Calculated properties

When the reaction Al(acac)(CH3)* → Al(acac)* + CH3* on Al/Sc-terminated Al3Sc(111) (acac: acetylacetonate) is calculated with harmonic transition-state theory on RPBE//rev-vdW-DF2, the log10(k$_f$/s⁻¹) at 200 °C is 6.5, the log10(k$_f$/s⁻¹) at 300 °C is 7.7, the log10(k$_f$/s⁻¹) at 400 °C is 8.6 and the log10 of the reverse reaction rate per site in s⁻¹ at unit coverages and 300 °C is 6.8.
When an In atom (bonded to 5 O and 1 H; to 6 O without the defect; 2.38 Å from the defect) at an O vacancy holding two H (charge 0; as two H on metals; the missing O was bonded to 3 In and 1 Zn; nearest metals In at 2.0 Å, In at 2.5 Å, Zn at 2.5 Å, In at 2.7 Å and In at 2.8 Å) in amorphous In-Ga-Zn oxide (In:Ga:Zn = 5:1:3) is calculated with HSE06 on r²SCAN geometries (remark: such values missed their lab check, which had only other elements; a learned potential made the glass; includes a lasting rearrangement of the glass), the ¹¹⁵In quadrupolar coupling constant C_Q is 277 MHz.
We ran RPBE//rev-vdW-DF2 on the reaction Si2H6* → SiH3SiH2* + H* on Si-terminated tetragonal MoSi2(112) precovered with 16.9 Si per nm² (1.24 nm² cell) (remark: the layer has a lower arrangement that the search missed; the surface itself rearranges; counts from the reactant's rearranged layer; it binds differently on the clean surface) and found that its difference in gas-referenced transition-state energy between the covered and clean surfaces (covered − clean) is 0.06 eV.
We ran detailed balance with unit sticking on r²SCAN+rVV10//rev-vdW-DF2 on CH$_4$ adsorbed on C49 TiSi$_2$(021) with Si termination (a < c < b setting) (remark: the same calculation in rev-vdW-DF2 missed its lab check on binding energies) and found that its lg(k$_{des}$/s⁻¹) at T = 200 °C is 11.6, its lg(k$_{des}$/s⁻¹) at T = 300 °C is 11.6 and its lg(k$_{des}$/s⁻¹) at T = 400 °C is 11.6.
When gaseous PF5 (name: phosphorus pentafluoride) is calculated with binary-encounter-Bethe (BEB) theory on Hartree-Fock orbitals with an ωB97M-V threshold (remark: not checked against measurements; its ionization threshold is unsure), the σ$_{max}$ (total electron-impact ionization) is 6.78 Å² and the electron energy at the ionization cross section maximum is 128 eV.
When a free-standing 0.72 nm thick (0001) film of tantalum nitride (No. 187) (5 atomic layers, both faces Ta-terminated) is calculated with RPBE on rescaled r²SCAN geometries (remark: functionals differ widely on its moments), the maximum atomic magnetic moment is 0.00 μ_B.
We ran r²SCAN+rVV10//rev-vdW-DF2 on H* on Mo(110) with 24.0 pre-adsorbed B* per nm² (1.75 nm² cell) (remark: the same calculation in rev-vdW-DF2 missed its lab check on clean surfaces; the search may have missed a lower arrangement of the layer; the clean surface's cell may differ in width) and found that its adsorption energy penalty vs. the clean surface (positive = weaker binding) is 0.07 eV.
When the aqueous conversion of [Pb(NH3)5]²⁺ (square pyramidal, singlet) to [Pb(NH3)5(H2O)]²⁺ (pentagonal pyramidal, singlet) (balanced by liquid water) is calculated with ωB97M-V/SMD//B3LYP-D4 with 12 explicit outer waters and a learned potential's vibrations (remark: not checked against measurements; unsure by about 10 kJ/mol), the standard Gibbs energy difference (products − reactants) at 25 °C is 8.0 kJ mol⁻¹.
We ran r²SCAN ΔSCF on r²SCAN+rVV10 geometries on an I atom (bonded to 3 Cu of the surface) of adsorbed atomic I on clean Cu(111) (coverage 1.14 per nm²) (remark: its lab check passed, but had no case like this) and found that its I 3d5/2 core-level binding energy relative to E$_F$ (calibrated against one experimental peak) is 619.40 eV.
We ran r²SCAN+rVV10 on W (single atom) / free-standing pristine hexagonal SiO$_2$ bilayer (at the transition state for passing through) (remark: the top is a crossing of two electronic states) and found that its ΔE$_{def}$(sheet) is 0.41 eV.
We ran PBEsol (partly with r²SCAN force constants) + T-matrix and Boltzmann transport on a vacancy on In's site in bixbyite indium oxide (No. 206) (C2-symmetric In site, charge -3, no free-carrier scattering) (remark: the same calculation in r2SCAN missed its lab check on dopants that give free carriers; the defect's scattering is probably a little low; the change in the bonds probably reaches beyond the atoms calculated; a lower structure may have been missed; this charge state may not be the stable one) and found that its lattice contribution to the thermal conductivity at 300 K with 1 × 10¹⁷ defects per cm³ is 12.8 W m-1 K-1, its phononic thermal conductivity at 300 K with 1 × 10¹⁸ defects per cubic centimeter is 12.7 W m-1 K-1, its lattice thermal conductivity (LTC) with 1 × 10^19 defects/cm^3 at T = 300 K is 12.3 W m-1 K-1 and its lattice contribution to the thermal conductivity at 300 K with 1 × 10²⁰ defects per cm³ is 9.60 W m-1 K-1.
We ran ωB97M-V//ωB97X-D3(BJ) on NH$_2$⁻ formation from Ta(NH$_2$)$_5$ by gas-phase DEA with loss of neutral Ta(NH$_2$)$_4$ (remark: not checked against measurements) and found that its thermodynamic threshold (T = 0 K) is 2.87 eV.
When Pd on Hf's site in monoclinic HfO2 (P21/c) (net spin 2 μB at charge +2 and 1 μB at charge +1) is calculated with HISS + one-dimensional multiphonon theory with HSE06 coupling (remark: the host also self-traps holes; such values missed their lab check badly, and real capture can be far faster), the direct MPE hole capture cross section at 300 K (initial charge +1) is 6.8e-18 cm².
When gaseous PCl2(NEtMe)⁻ (doublet, anion of: dichloro(ethylmethylamino)phosphine) is calculated with ωB97X-D3(BJ), the q$_{Hirshfeld}$(P) is 0.12 e, the algebraically smallest Hirshfeld charge of an individual chlorine atom is -0.51 e, the highest net charge on an individual chlorine atom from Hirshfeld population analysis is -0.42 e, the Hirshfeld charge on the NEtMe ligand is -0.19 e, the Hirshfeld spin on P is 0.73 and the lowest Hirshfeld spin population on a single Cl atom is 0.04.
When an O atom (bonded to 1 Ga and 2 Zn; 3.20 Å from the defect) at an O vacancy (charge 0; the missing O was bonded to 2 Ga and 2 Zn; nearest metals Ga at 1.4 Å, Zn at 1.6 Å, Zn at 2.3 Å, Ga at 2.4 Å and Zn at 3.5 Å) in non-crystalline InGaZnO$_4$ is calculated with HSE06 on r²SCAN geometries (remark: such values missed their lab check; a learned potential made the glass), the oxygen-17 quadrupolar coupling C_Q is 5.44 MHz.
When the reaction 3 Ir(acac)3(g) + 10 SiH2I2(g) → Ir3Si5(s) + 5 SiI4(g) + 9/2 CH3CHCH2(g) + 9 CH2CO(g) + 9/2 C2H4(g) + 9/2 CO2(g) + 10 H2(g) (acac: acetylacetonate) is calculated with ωB97M(2) with measured sublimation enthalpies and rev-vdW-DF2's formation energy of the solid (remark: the same calculation in ωB97M-V missed its lab check), the ΔH$_{rxn}$(298 K) is 9.79 eV.
When the (Li$_{i}$ + Cu$_{Zn}$) complex in zinc oxide (in its lowest form at each charge) is calculated with HSE06 (remark: not checked against measurements), the ΔE^f (q = +1, E$_F$ = E$_v$, hydrostatic, ΔV/V$_0$ = -1.5%) is 75 meV, the ΔE^f (q = +1, E$_F$ = E$_v$, hydrostatic, ΔV/V$_0$ = +1.5%) is -77 meV, the E$_{form}$(ε$_{biax}$ = -2%) − E$_{form}$(ε$_{biax}$ = 0), (001) plane, q = +1, E$_F$ = E$_V$ is 115 meV, the E$_{form}$(ε$_{biax}$ = +2%) − E$_{form}$(ε$_{biax}$ = 0), (001) plane, q = +1, E$_F$ = E$_V$ is -118 meV, the change in defect formation energy at -1% strain under uniaxial stress along [100] for charge state +1, most favorable orientation, Fermi level at the VBM is 19 meV and the change in defect formation energy at +1% strain under uniaxial stress along [100] for charge state +1, most favorable orientation, Fermi level at the VBM is -21 meV.
We ran HSE06 on Si on S's site in wurtzite CdS (P63mc) and found that its nearest-neighbor Si-S distance (charge state +4) is 2.30 Å, its silicon displacement from the lattice site in the +4 charge state is 2.00 Å, its nearest-neighbor Si-S distance (charge state +2) is 2.24 Å, its silicon displacement from the lattice site in the +2 charge state is 1.92 Å, its nearest-neighbor Si-Cd distance (charge state 0) is 2.55 Å and its silicon displacement from the lattice site in the 0 charge state is 0.06 Å.
We ran transition-state theory on RPBE//r²SCAN+rVV10 on the reaction Mg (adatom) + Al (top layer) → Mg (top layer) + Al (adatom) (an adatom's exchange into the top layer) on clean AlN(10-10) (1.23 nm² cell) (remark: not checked against measurements) and found that its log10(k/s⁻¹) from an intermediate at 1100 °C is 7.5, its log10(k/s⁻¹) from an intermediate at 1350 °C is 8.3 and its log10(k/s⁻¹) from an intermediate at 1600 °C is 9.0.
We ran ωB97M-V/SMD//B3LYP-D4 on the second transition state in the aqueous cleavage of the Si-O bond of SiH-O at a corner of the cage Si4O6, whose other corners bear H (a cluster model of hydrogen silsesquioxane) by water (helped by H3PO4) (3 further explicit waters, etchant at 1 mol/L, associative path; at this point: Si-O forms) and found that its Wiberg bond order between the central Si and the leaving O is 0.61, its IAO net charge q(Si) of the central atom is 1.58 e, its net atomic charge of the leaving O from IAO population analysis is -1.00 e and its forming-bond Si–O Wiberg index is 0.07.
We ran rev-vdW-DF2//r²SCAN+rVV10 on AlMe3-adsorbed Ge(110) slab with one H atom on each top Ge atom (coverage 0.74 per nm², intact) (remark: not checked against measurements) and found that its adsorption energy relative to ½ Al2Me6 is -0.01 eV.
When the gas-phase dissociation Si(O)HMe⁻ → Si(O)Me⁻ + H is calculated with ωB97M-V//ωB97X-D3(BJ) (remark: not checked against measurements), the energy of dissociation at 0 K is 2.10 eV.
When dissolved Ru in nickel monoaluminide (No. 221) (rich limits set by the pure elements or spontaneous vacancies, ignoring other compounds) is calculated with r2SCAN (remark: this method missed its lab check), the equilibrium activation energy Q for diffusion via Ni vacancies in the Ni-rich limit, measured from its lowest-energy site is 4.59 eV and the activation energy for Ni-vacancy-mediated diffusion at equilibrium under Al-rich conditions, referenced to the most stable site is 3.54 eV.
We ran r²SCAN+rVV10 on the band of the Zr-O stretch of O bonded to Hf and Zr (mixed with the skeletal bend at Hf bonded to five O; skeletal bend at Zr bonded to three Cl and two O; one mode per cell) at the reacting site after the step Hf-O-H* + ZrCl4 → Hf-O-ZrCl3* + HCl (earlier: HfCl4 binds at O-H and loses Cl as HCl, then H2O replaces the grafted group's Cl with OH, releasing HCl (three times)) on low-cristobalite SiO$_2$(101) (single-silanol coverage: 4.9 nm⁻²) (1.6 nm² cell) (remark: the product may have lower forms; less sure, as it couples to atoms that were held) and found that its assigned motion's contribution to the vibrational band is 20 %.